First-principles data

Compound  Symmetry  Functional  Theoretical HOMO-LUMO gap [eV]
Li₂Cd₂PSb  R3m, no. 160  WC  0.000